Computed values

Crystal, Symmetry, Method, Total magnetic moment per atom [μB/atom]
tetragonal Cs₂MnPF, "P4/nmm, tetragonal", DFT (r2SCAN), 0.0